Simulation summary

Within PBEsol, triclinic Sr$_5$Ca$_3$Ni$_4$ (P1, no. 1) is found to have a calculated band gap of 0.0 eV.
Within rMS-RPBEl, tetragonal Ag$_4$TeSe$_5$ (I4/m, no. 87) is found to have a calculated band gap of 0.0 eV.